1. MnSb2F8 (C2/m, No. 12): HSE06 hybrid DFT computed layer band gap 5.25 eV
2. Zr2Te4O11Br2 (P-1): HSE06 hybrid DFT computed layer band gap 4.34 eV
3. NaBeInF4 (P2_1/m, No. 11): HSE06 hybrid DFT computed layer band gap 5.04 eV
4. InTeF (P2_1/m, No. 11): r2SCAN+rVV10 computed layer band gap 1.86 eV, computed layer band gap with spin-orbit coupling 1.84 eV
5. In3SeF7 (P3m1): r2SCAN+rVV10 computed layer band gap 3.58 eV
6. Ca2AtCl3 (C2/m, No. 12): r2SCAN+rVV10 computed layer band gap 4.10 eV, computed layer least direct gap 4.11 eV, computed layer band gap with spin-orbit coupling 3.65 eV
7. Mn3FeO8 (R-3m, No. 166): HSE06 hybrid DFT computed layer band gap 2.91 eV
8. TlSbO3 (R-3): r2SCAN+rVV10 computed layer band gap 3.47 eV, computed layer least direct gap 3.74 eV, computed layer band gap with spin-orbit coupling 3.41 eV
9. PuSe2Br2 (P-1, No. 2): HSE06 hybrid DFT computed layer band gap 1.02 eV
10. Ni(IO3)2·2H2O (Pbca): r2SCAN+rVV10 computed layer band gap 3.01 eV, computed layer least direct gap 3.06 eV, computed layer band gap with spin-orbit coupling 2.95 eV
11. C6H8CdClO3P (C2/c, No. 15): HSE06 hybrid DFT computed layer band gap 5.33 eV
12. Bi2WO4(TeO3)2 (C2/c, No. 15): r2SCAN+rVV10 computed layer band gap 3.48 eV, computed layer least direct gap 3.56 eV, computed layer band gap with spin-orbit coupling 3.22 eV
13. Ba2Ga (I4/mmm, No. 139): r2SCAN+rVV10 computed layer band gap 0.00 eV
14. C8H6CaO5 (P21/c): HSE06 hybrid DFT computed layer band gap 5.00 eV
15. WS2 (P63/mmc): HSE06 hybrid DFT computed layer band gap 2.31 eV
16. C14H10Cl4Fe2N8 (P21/c): r2SCAN+rVV10 computed layer band gap 0.94 eV, computed layer least direct gap 0.96 eV
17. Mn(OH)Br (C2/m, No. 12): HSE06 hybrid DFT computed layer band gap 4.39 eV
18. TaSe2 (Pm, No. 6): HSE06 hybrid DFT computed layer band gap 0.66 eV
19. Mg2In2S5 (P-3m1, No. 164): HSE06 hybrid DFT computed layer band gap 2.40 eV
20. Pd(IO3)2 (Pbca, No. 61): r2SCAN+rVV10 computed layer band gap 1.37 eV, computed layer least direct gap 1.59 eV, computed layer band gap with spin-orbit coupling 1.35 eV
21. Pd3PtTe8 (C2/m, No. 12): r2SCAN+rVV10 computed layer band gap 0.25 eV, computed layer least direct gap 0.82 eV, computed layer band gap with spin-orbit coupling 0.00 eV
22. InI2Br (P1, No. 1): HSE06 hybrid DFT computed layer band gap 2.77 eV
23. Tb(NO3)3 (P21/c): HSE06 hybrid DFT (remark: 4f levels left out) computed layer band gap 5.37 eV
24. SrMgSbBr (R-3m, No. 166): HSE06 hybrid DFT computed layer band gap 2.13 eV
25. MnPSe3 (C2/m, No. 12): r2SCAN+rVV10 computed layer band gap 1.69 eV, computed layer least direct gap 1.71 eV
26. InCrTe3 (P2_1/m, No. 11): r2SCAN+rVV10 computed layer band gap 0.09 eV, computed layer least direct gap 0.76 eV, computed layer band gap with spin-orbit coupling 0.00 eV
27. SnI2O6F2 (P2_1, No. 4): HSE06 hybrid DFT computed layer band gap 5.10 eV
28. In2HfF6 (P-3m1, No. 164): HSE06 hybrid DFT computed layer band gap 4.80 eV
29. Au(O2)F (C222_1, No. 20): HSE06 hybrid DFT computed layer band gap 2.34 eV
30. PbSe (Cmcm, No. 63): HSE06 hybrid DFT computed layer band gap 1.85 eV
31. MnGaSn2S5 (Cmc2_1, No. 36): HSE06 hybrid DFT computed layer band gap 1.29 eV
32. GaSiAsSe (P3m1): HSE06 hybrid DFT computed layer band gap 2.70 eV